crystal	symmetry	system	theory	remark	result
SiHCl<sub>2</sub>(ads) → SiCl<sub>2</sub>(ads) + H(ads) on C54-TiSi<sub>2</sub>(131) (Si/Ti termination, a < b < c)	-	-	optB88-vdW//rev-vdW-DF2	the same calculation in rev-vdW-DF2 missed its lab check; the barrier may be too low, as DFT didn't follow the whole path	activation barrier from the adsorbed reactant 0.75 eV
ZrCp(NMe2)3 adsorbed on Si(100)-(2×1), with one NH2 and one H on each dimer, and every NH2 on the same side of the row	-	coverage 0.85 × 10¹⁴ cm⁻², molecular state	rev-vdW-DF2//r2SCAN+rVV10	not checked against measurements	adsorption energy (negative if bound) -0.66 eV
gas-phase reaction GeH3(OMe) → GeH2(OMe) + H	-	-	a collision-limit estimate on ωB97M-V//PBE0-D3(BJ)	not checked against measurements	log10 of an upper bound on the high-pressure rate constant in s⁻¹ (200 °C) -20.8; log10 of an upper bound on the high-pressure rate constant in s⁻¹ (300 °C) -14.2; log10 of an upper bound on the high-pressure rate constant in s⁻¹ (400 °C) -9.5
InGaZnO<sub>4</sub> (indium gallium zinc oxide)	P2/m	Ga-site Al complexed with interstitial O, Ga and Zn in ordered rows, 0 charge state, oxygen site bonded to 1 Ga at 1.94 Å and 3 In at 2.21–2.23 Å	DFT-r2SCAN	such values missed their lab check, which had only other elements	initial-state In 3d binding-energy shift from the perfect crystal (one atom 3.0 Å from the defect's centre) -0.04 eV; initial-state In 3d binding-energy shift from the perfect crystal (mean over 2 atoms 3.5 Å from the defect's centre) -0.08 eV; initial-state Ga 2p binding-energy shift from the perfect crystal (one atom 3.5 Å from the defect's centre) -0.11 eV; initial-state Zn 2p binding-energy shift from the perfect crystal (mean over 2 atoms 3.8 Å from the defect's centre) 0.00 eV
Si<sub>0.5</sub>Ge<sub>0.5</sub>(100) with every Si–Ge dimer saturated by OH (on Si) and H (on Ge), adjacent dimers in a row oppositely oriented	-	C atom (in C5H8O2; bonded to O and 2 C) of reacted acetylacetone (enol) (inserted into a surface Ge-Si bond), at a coverage of 0.82/nm²	r2SCAN+rVV10	one random arrangement of the alloy; other products may be lower	bond length C-O 1.35 Å; shortest bond length C-C 1.35 Å; longest bond length C-C 1.49 Å; height above the adsorbate-free surface's top heavy atom 1.8 Å
transition state in the aqueous oxidation of the Si-H bond of Si(SiH3)(SnH3)(OH)-H (a cluster model of SiGeSn) by H2O2	-	3 further explicit waters, etchant at 1 mol/L, one-step oxidation; at this point: Si-O forms, H-O forms, Si-H breaks, O-O breaks and 3 H transfers	ωB97M-V/SMD//B3LYP-D4	probably too high, as this functional overestimates saddles with a long O-O bond	Si-H Wiberg bond order (bond to the leaving group) 0.56; intrinsic atomic orbital charge on the central Si 0.66 e; intrinsic atomic orbital charge on the leaving H -0.02 e; Si-O Wiberg bond order (forming bond) 0.10
isolated neutral P–I atom pair	-	head-on impact, CM-frame energies, lowest electronic state obtained	scalar-relativistic CCSD(T)	not checked against measurements	distance of closest approach (at 1000 eV) 0.575 Å
amorphous HfO2 with 6.7 OH per nm²	-	reaction O-[C3H7Cl2Si]* + Hf(NMe2)4 → O-Hf(NMe2)3* + [C3H7Cl2Si]NMe2* (Hf(NMe2)4 = tetrakis(dimethylamido)hafnium) at a full inhibitor layer of trichloro(propyl)silane (bound by Si(nPr)Cl3 + H* → SiC3H7Cl2* + HCl; 2.5 per nm²), less one molecule per cell,, 1.19 nm² cell, gas at 10 Pa	transition-state theory on HSE06-D3(BJ)//r2SCAN+rVV10	not checked against measurements; a by-product's leaving isn't counted; a higher saddle may lie on the way; an unconfirmed saddle; one patch of a glass that a learned potential made; the product can fall back, so it assumes a further step that takes 1 s; with estimated vibrations	log10 of the net rate per site in s⁻¹, ignoring competing reactions (150 °C) -9.8; log10 of the net rate per site in s⁻¹, ignoring competing reactions (250 °C) -11.9; log10 of the net rate per site in s⁻¹, ignoring competing reactions (350 °C) -13.4
isolated neutral Li–Y atom pair	-	lowest potential curve found, separated-atom asymptote set to zero	scalar-relativistic r2SCAN	not checked against measurements	interaction energy (0.1 Å apart) 8117.8 eV; interaction energy (0.125 Å apart) 5621.0 eV; interaction energy (0.15 Å apart) 4067.8 eV; interaction energy (0.2 Å apart) 2352.7 eV; interaction energy (0.25 Å apart) 1513.0 eV; interaction energy (0.3 Å apart) 1047.6 eV
perovskite SrTiO<sub>3</sub> with 2 Sc substituting for Ti and 1 O vacancy per 4 formula units	-	most favorable arrangement found, cell and ions relaxed, space group Cm (No. 8), referred to pseudo-cubic axes a ≤ b ≤ c	DFT-PBEsol	the same calculation in PBEsol on the r2SCAN+rVV10 structure missed its lab check	optical permittivity along a 4.75; optical permittivity along b 4.74; optical permittivity along c 4.56
tetragonal SrTiO3	I4/mcm	vacancy of Ti, charge -3, spin 1/2, about C1 symmetry, nucleus: Sr with 12 O at 2.60 to 3.05 Å, 3.05 Å from the atom with the most spin, mean of 2 alike	PBEsol on HSE06 geometries	this charge is never the stable one; some of the distortion may be the host's own	quadrupole coupling eQVzz/h of ⁸⁷Sr 16.4 MHz; net spin on the atom (in its Voronoi cell) 0.000 electrons
the gas-phase dissociative electron attachment e⁻ + OsOF3 → OsOF2⁻ + F	-	-	ωB97M-V//ωB97X-D3(BJ)	not checked against measurements	thermochemical threshold energy at 0 K 1.16 eV
4H-CSi	P6<sub>3</sub>mc	Si-on-C antisite defect complexed with a vacant C site, 4H polytype, charge +1, spin 1/2, on the quasi-cubic site of C and the quasi-cubic site of C, about C1 symmetry, nucleus: Si with 3 C at 1.85 to 1.89 Å, 3.2 Å from the atom with the most spin	r2SCAN on HSE06 geometries	the isotropic part lacks core polarization	isotropic ²⁹Si hyperfine coupling a -101 MHz; axial ²⁹Si hyperfine coupling b (A∥ = a + 2b) -17.6 MHz
MgSiO<sub>3</sub> in non-crystalline form	-	one H2 molecule, at the migration bottleneck of one glass model, inside a ring with 4 Mg, 1 Si and 5 O members, centred 1.81 Å from the nearest atom before gas insertion, tightest contact 1.87 Å from guest H to host O	r2SCAN on r2SCAN+rVV10 geometries	not checked against measurements; a learned potential made the glass; bonds of the glass change; counted from a lower form of the glass	barrier to permeation (highest point of the easiest path through the glass, relative to the free gas) 1.04 eV; barrier to diffusion (highest point of the easiest path through the glass, relative to the lowest site) 1.08 eV
imidazole adsorbed on β-Si3N4(0001) with 6.0 F and 6.0 NH per nm²	-	coverage 0.67 × 10¹⁴ cm⁻², molecular state	r2SCAN+rVV10	-	shortest nonbonded distance from adsorbate C to surface H 2.47 Å
AlB2-type CaGa<sub>2</sub>	-	r²SCAN geometry	DFT-HSE06	the lattice has imaginary phonons at 295 K in one or more functionals	mean Fermi velocity 7.58 ×10⁵ m/s